## tungsten at the coincidence interface joining Ru(0001) to bcc Ta(110), solute coverage 1 atom per 0.76 nm², 6:5 coincidence cell, 19.5° rotation, Ta strained 0.2% and -1.8%
DFT (r2SCAN) results
remark: this method missed its lab check; an idealized interface, with no sites tried inside the Ta; the conductor would break within itself first
solute-induced change in the work of separation per solute atom in the Rice-Wang model, solute on the Ru side after fracture (negative = embrittling): -0.29 eV
work of separation with solute minus that without, per area (solute on the Ru side of the fracture): -0.06 J m-2

## free-standing (111) slab of polar orthorhombic (Pca21) HfO2 with 3 cation layers, polar axis: c, adsorbed H2O: 4 per face, cell area: 45 Å²
one-shot HSE06 on r2SCAN+rVV10 orbitals and geometries results
remark: not checked against measurements; some molecules are loosely bound and turn easily; sensitive to the arrangement of H
ionization energy shift with respect to the bare film (referenced to the bulk band edge, average of both faces): -0.67 eV

## gaseous CoCl2, name: cobalt dichloride
ωB97M-V//ωB97X-D3(BJ) results
remark: not checked against measurements
IP_vert: 10.92 eV
AIE: 10.82 eV
VEA: 2.46 eV
adiabatic electron affinity (EA_a): 2.53 eV
vertical photodetachment energy of the anion: 2.77 eV

## cubic gallium(III) arsenide, V(As) defect, charge 0, spin 1/2, about Cs symmetry, nucleus: Ga with 4 As at 2.45 to 2.46 Å, 4.13 Å from the atom with the most spin
PBEsol on HSE06 geometries results
remark: this charge is never the stable one; the isotropic part lacks core polarization
⁶⁹Ga isotropic hyperfine coupling: 123 MHz
Ga-69 dipolar hyperfine constant A_dip (A∥ = A_iso + 2A_dip): 4.71 MHz

## a-InGaZnO4 model prepared by cooling at 270 K/ps, O atom (bonded to 1 In, 1 Ga and 1 Zn; 3.64 Å from the defect) at interstitial H (charge -1; as a hydroxyl; nearest metals Ga at 2.4 Å, In at 2.6 Å, In at 2.6 Å, Zn at 3.0 Å and Ga at 3.2 Å)
DFT (r2SCAN) results
remark: not checked against measurements; a learned potential made the glass; it may ionize in a larger cell; metals trap two of the electrons, and in HSE06 such forms are almost never as stable as charge +1; includes a lasting rearrangement of the glass; without the cell's charged background, about 0.2 eV higher per unit of positive charge; with the core hole its sign may differ
initial-state O 1s core-level shift (CLS) from the mean O binding energy in the defect-free film: 0.19 eV
O 1s binding energy shift without final-state effects, relative to the same atom in the absence of the defect: 0.35 eV

## free-standing α-PbO2-type (Pbcn) SnO2(110) slab with 6 cation layers, Miller indices referred to a 4.7 × 5.7 × 5.2 Å cell, clean surface
r2SCAN+rVV10 results
remark: the same calculation in HSE06 missed its lab check; the k-mesh can miss a band edge
ionization energy from the bulk VBM averaged over both surfaces: 7.91 eV

## electron-attachment-induced fragmentation of vapor-phase WCl(OH) into W(OH)⁻ and neutral Cl
CCSD(T)//ωB97X-D3(BJ) results
remark: not checked against measurements; a ground state's spin is unsure
thermodynamic energy threshold E_thr at 0 K: 3.85 eV

## 5-layer WS2 slab with the stacking sequence AbA-BaB-AcA-CbC-BcB, site letters run upward through the stack, cations lowercase and anions uppercase
HSE06 on r2SCAN+rVV10 geometries results
remark: not checked against measurements
mean on-site electrostatic potential of layer 2 with respect to that of layer 1 (layers labeled from the bottom): 6.4 mV
mean on-site electrostatic potential of layer 3 with respect to that of layer 2 (layers labeled from the bottom): -49.0 mV
mean on-site electrostatic potential of layer 4 with respect to that of layer 3 (layers labeled from the bottom): -50.2 mV
mean on-site electrostatic potential of layer 5 with respect to that of layer 4 (layers labeled from the bottom): -6.8 mV

## the aqueous cleavage of the Si-H bond of SiH2(SiH3)-H (a cluster model of silicon) by water, 3 further explicit waters, in pure water, direct path with no adduct
ωB97M-V/SMD//B3LYP-D4 results
remark: this method missed its lab check
G(reactant complex) − G(separated reactants) at 25 °C: 20.1 kJ mol⁻¹
ΔG‡ vs. separated reactants (Si–O formation, Si–H cleavage, 4 H transfers, 25 °C): 129.6 kJ mol⁻¹
ΔG_PC relative to isolated reactants (T = 25 °C): -32.4 kJ mol⁻¹

## 5-atom Co cluster on the bare GaN(10-10) surface, lowest-energy structure found, unreacted with the surface
r2SCAN+rVV10 results
remark: this method missed its lab check; its magnetic state differs between methods; the reference is hcp Co, though this method puts fcc lower
energy per atom above the bulk-metal reference: 1.36 eV

## wurtzite AlN with Yb on 25% of the cation sites, stress-free, one quasi-random Al36Yb12N48 cell
hybrid DFT (HSE06) results
remark: the same calculation in r2SCAN+rVV10 missed its lab check
electromechanical coupling factor kt²: 13.2 %

## bare Cu(111) slab, Hf(NO3)4 adsorbed on a full inhibitor layer of butanethiol (bound by BuSH → C4H9S* + ½ H2; 6.1 per nm²), less one molecule per cell,, 1.48 nm² supercell
transition-state theory on r2SCAN+rVV10 results
remark: not checked against measurements; the adsorbed precursor is ionized, so this holds only at about one per cell; with estimated vibrations
Arrhenius E_des for intact molecular desorption at 250 °C: 0.86 eV
log10 of the prefactor of molecular desorption in s⁻¹ at 250 °C: 17.7
decadic logarithm of the molecular desorption rate constant in s⁻¹ at 150 °C: 7.4
decadic logarithm of the molecular desorption rate constant in s⁻¹ at 250 °C: 9.3
decadic logarithm of the molecular desorption rate constant in s⁻¹ at 350 °C: 10.7

## NEt3 adsorbed on amorphous SiO2 with 4.1 Si-CH3 per nm², coverage 0.69 per nm², intact
r2SCAN+rVV10 results
remark: not checked against measurements; one small patch, and a learned potential made the glass
ΔE_ads (negative means binding): -0.66 eV

## magnesium-doped HfO2, antipolar orthorhombic phase (Pbca), 3.12% of cation sites doped, 1.56% of oxygen sites vacant as compensation, epitaxially strained to the (111) plane of the polar phase at -3% biaxial strain, in its own lowest-energy orientation, single Hf31MgO63 SQS
DFT (r2SCAN) results
remark: not checked against measurements
film energy relative to the polar orthorhombic phase (Pca2_1) film: -23.4 meV per formula unit

## 4H-silicon carbide, B(C)–C(i) pair, 4H polytype, charge 0, spin 1/2, on the quasi-cubic site of C, about Cs symmetry, nucleus: Si with 3 C at 1.86 to 1.87 Å and 1 B at 1.87 Å, 2.88 Å from the atom with the most spin
DD-PBE0 on HSE06 geometries results
remark: this charge is never the stable one; the isotropic part lacks core polarization
Fermi-contact hyperfine coupling a for silicon-29: -127 MHz
²⁹Si anisotropic hyperfine parameter b (with A∥ = a + 2b): -13.1 MHz

## chd adsorbed on Al-terminated γ-TiAl(110), chd: 1,3-cyclohexadiene
detailed balance with unit sticking on optB88-vdW//rev-vdW-DF2 results
remark: the same calculation in rev-vdW-DF2 missed its lab check on binding energies
common logarithm of the desorption rate coefficient k_des in s⁻¹ at 200 °C: 9.2
common logarithm of the desorption rate coefficient k_des in s⁻¹ at 300 °C: 10.3
common logarithm of the desorption rate coefficient k_des in s⁻¹ at 400 °C: 11.1